Calculated properties

H/Ge(100)-(2×1) with H-Ge-Ge-H dimers, etch step (*Ge)2(*GeH)GeH + NF2(g) → (*Ge)2(*GeH)Ge• + NHF2(g) (NF2• taking H), simulation cell of 1.28 nm²
functional: transition-state theory on HSE06-D3(BJ)//r2SCAN+rVV10
remark: this method missed its lab check on barriers; semilocal DFT tends to lower or remove radicals' barriers
log10 of the reaction rate per free site in s⁻¹ from the gas phase at 1 Torr and 25 °C: -1.9
log10 of the reaction rate per free site in s⁻¹ from the gas phase at 1 Torr and 250 °C: 0.0
log10 of the reaction rate per free site in s⁻¹ from the gas phase at 1 Torr and 600 °C: 1.3
log10 k (k in s⁻¹, reaction from the adsorbed state, 25 °C): 6.4

hydroxylated m-HfO2(001) at a bridging OH coverage of 7.6 nm⁻², surface O atom (bonded to H, O and Hf; accepting an H bond from O; 0.8 Å above the adsorbate-free surface's top heavy atom) beside reacted XeF2 (split into Xe (with no bond to the surface) and 2 × F (on Hf)), θ = 0.95 nm⁻²
functional: r2SCAN ΔSCF on r2SCAN+rVV10 geometries
remark: its lab check passed, but had no case like this; other products may be lower
initial-state contribution to the O 1s core-level shift relative to the substrate peak: 3.92 eV

Si–O bond cleavage in Si(OSiH3)(OH)2-OSiH3 (a cluster model of SiO2) by H2O2 in aqueous solution with the reagent's O–O bond left intact, 3 additional explicit water molecules, 1 M etchant, associative pathway, not the lowest path found
functional: ωB97M-V/C-PCM//B3LYP-D4
remark: this method missed its lab check
largest free energy barrier at 25 °C measured from the reactants or any preceding minimum: 84.7 kJ mol⁻¹

the product complex of the gas-phase abstraction Hf(CH3O)4 + O → Hf(CH3O)3(HCHO) + OH, triplet
functional: ωB97X-D3(BJ)
d(C–H) for the bond broken by the reaction: 4.36 Å
bond order (Mayer) of the C–H bond broken on going from reactants to products: 0.00
d(O–H) for the bond formed by the reaction: 0.96 Å
MBO(O–H) for the bond formed during the reaction: 0.96

Ge dangling bond (backed by three O) with As in place of the Ge near the interface of GeO2 on Ge(001), in the amorphous GeO2, 3.6 Å away from interface 2
functional: HSE
remark: one site in one model; a nearby site is lower; a lower state of another sort isn't counted; not checked against measurements
passivation reaction energy (negative if exothermic) exchanging atoms with grey As and Ge (Fermi level at mid-gap of Ge): -0.55 eV

wurtzite indium mononitride (space group P63mc), Pd atom occupying an In lattice site (PdIn)
functional: r²SCAN
remark: a lower state may be missing; the spin is unsure
N_unpaired (q = +3): 0.0

4H-carborundum (space group P63mc), pair made of an Al atom occupying a Si lattice site and a B atom occupying a C lattice site (AlSi–BC), 4H polytype, charge -1, spin 1/2, on the hexagonal site of Si and the quasi-cubic site of C, about Cs symmetry, nucleus: Si with 3 C at 1.89 to 1.91 Å and 1 B at 1.91 Å, 1.91 Å from the atom with the most spin, mean of 2 alike
functional: r2SCAN on HSE06 geometries
remark: the isotropic part lacks core polarization
isotropic ²⁹Si hyperfine parameter A_iso: 17.9 MHz
anisotropic ²⁹Si hyperfine constant b (A∥ = a + 2b): -2.12 MHz

reaction MoHCp(CO)3* → MoHCp(CO)2* + CO* on Mo(110) precovered with 11.4 O per nm², in-plane cell area 1.75 nm²
functional: harmonic transition-state theory on optB88-vdW//rev-vdW-DF2
remark: the same calculation in rev-vdW-DF2 missed its lab check on clean surfaces' barriers; the layer has a lower arrangement that the search missed; may be too fast, as any rise to the separated fragments isn't counted
base-10 logarithm of the reaction probability per incident gas molecule at 300 °C, if not blocked by the layer: 0.0